gas-phase YCl₃···Si₂H₆ adduct formed prior to ligand exchange to YHCl₂ and SiH₃SiH₂Cl, singlet
functional: ωB97X-D3(BJ)
Y-Cl distance (bond that the reaction breaks): 2.46 Å
Y-Cl Mayer bond order (bond that the reaction breaks): 0.92
Si-H distance (bond that the reaction breaks): 1.51 Å
Si-H Mayer bond order (bond that the reaction breaks): 0.81
Y-H distance (bond that the reaction forms): 2.41 Å
Y-H Mayer bond order (bond that the reaction forms): 0.13

gaseous YCl2I
functional: PBE0-D3(BJ)
Y-Cl distance (centre to ligand): 2.423 Å
Y-I distance (centre to ligand): 2.813 Å
intrinsic atomic orbital charge on the central Y: 1.22 e
Bader charge on the central Y: 2.10 e

intermediate in the gas-phase formation of Y(CH₃)Cl₂ and Al(CH₃)₂Cl from YCl₃ and Al(CH₃)₃ via ligand exchange, singlet, with both the old and the new bonds
functional: ωB97X-D3(BJ)
Y-Cl distance (bond that the reaction breaks): 2.56 Å
Y-Cl Mayer bond order (bond that the reaction breaks): 0.65
Al-C distance (bond that the reaction breaks): 2.09 Å
Al-C Mayer bond order (bond that the reaction breaks): 0.68
Y-C distance (bond that the reaction forms): 2.42 Å
Y-C Mayer bond order (bond that the reaction forms): 0.52

bimolecular gas-phase exchange YCl₃ + Al(CH₃)₃ → Y(CH₃)Cl₂ + Al(CH₃)₂Cl
functional: ωB97X-D3(BJ)
Y-Cl distance (reacting bond in the first reactant): 2.43 Å
Y-Cl Mayer bond order (reacting bond in the first reactant): 1.02
Hirshfeld charge on the Y in the first reactant: 0.87 e
Al-C distance (reacting bond in the second reactant): 1.96 Å
Al-C Mayer bond order (reacting bond in the second reactant): 1.05
Hirshfeld charge on the Al in the second reactant: 0.59 e

gaseous YCl3(NHMe2), name: trichloro(dimethylamine)yttrium
functional: ωB97X-D3(BJ)
Y-Cl distance (center to ligand): 2.466 Å
Y-N distance: 2.388 Å
smallest Cl-Y-Cl angle: 118 degrees
largest Cl-Y-Cl angle: 119 degrees
smallest Cl-Y-N angle: 95 degrees
largest Cl-Y-N angle: 96 degrees

gaseous YCl3(NCMe), NCMe: acetonitrile
functional: PBE0-D3(BJ)
Y-Cl distance (centre to ligand): 2.455 Å
Y-N distance (centre to ligand): 2.401 Å
intrinsic atomic orbital charge on the central Y: 1.20 e
Bader charge on the central Y: 2.15 e

gaseous YCl2(OSiMe3)
functional: PBE0-D3(BJ)
Y-Cl distance (centre to ligand): 2.462 Å
Y-O distance (centre to ligand): 1.986 Å
intrinsic atomic orbital charge on the central Y: 1.38 e
Bader charge on the central Y: 2.20 e

gaseous YCl2(OMe), name: dichloro(methoxo)yttrium
functional: ωB97X-D3(BJ)
Y-Cl distance (center to ligand): 2.465 Å
Y-O distance: 1.980 Å
Cl-Y-Cl angle: 123 degrees
Cl-Y-O angle: 118 degrees

gaseous YCl2(NMe2)
functional: PBE0-D3(BJ)
Y-Cl distance (centre to ligand): 2.469 Å
Y-N distance (centre to ligand): 2.090 Å
intrinsic atomic orbital charge on the central Y: 1.29 e
Bader charge on the central Y: 2.11 e

gaseous YCl3(C2H4), name: trichloro(ethylene)yttrium
functional: ωB97X-D3(BJ)
Y-Cl distance (center to ligand): 2.447 Å
shortest Y-C distance (center to ligand): 2.814 Å
longest Y-C distance (center to ligand): 2.819 Å
smallest C2H4-Y-Cl angle: 93 degrees
largest C2H4-Y-Cl angle: 98 degrees
smallest Cl-Y-Cl angle: 118 degrees

gaseous YCl⁺, doublet, cation of: yttrium monochloride
functional: ωB97X-D3(BJ)
Y-Cl distance: 2.306 Å

gaseous YCl2(OMe)⁺, doublet, cation of: dichloro(methoxo)yttrium
functional: ωB97X-D3(BJ)
Y-Cl distance (center to ligand): 2.371 Å
Y-O distance: 2.266 Å
Cl-Y-Cl angle: 117 degrees
smallest Cl-Y-O angle: 98 degrees
largest Cl-Y-O angle: 100 degrees

gaseous YCl⁻, doublet, anion of: yttrium monochloride
functional: ωB97X-D3(BJ)
Y-Cl distance: 2.533 Å